First-principles data

HfO2, knocked-on oxygen atom, monoclinic baddeleyite structure, axes a < b < c, β = 99°, bonded to 4 Hf, 192-atom cell at 0 K, kicked along [0.99 -1 -0.94], 71° from pointing at a bonded neighbour, on a line that passes 0.1 Å from the O atom 3.6 Å ahead, one trajectory after a recoil of 14.3 eV
functional: r2SCAN molecular dynamics
remark: may be off, as a trajectory didn't conserve energy well
displacement of the primary knock-on atom from its lattice site at 2.58 fs: 0.34 Å
displacement of the primary knock-on atom from its lattice site at 4.34 fs: 0.56 Å
displacement of the primary knock-on atom from its lattice site at 6.15 fs: 0.78 Å
displacement of the primary knock-on atom from its lattice site at 9.01 fs: 1.12 Å
displacement of the primary knock-on atom from its lattice site at 13.26 fs: 1.56 Å
displacement of the primary knock-on atom from its lattice site at 18.42 fs: 1.99 Å

Ge (#227), knocked-on germanium atom, single 13.1 eV recoil along [-1 -0.48 0.9] in a 144-atom cell at 0 K, 4-fold Ge coordination, launched 16° from the vector to a bonded neighbour, initial line of flight passing 0.7 Å from the Ge atom 2.4 Å ahead
functional: r2SCAN molecular dynamics
displacement of the primary knock-on atom from its lattice site at 668.45 fs: 1.54 Å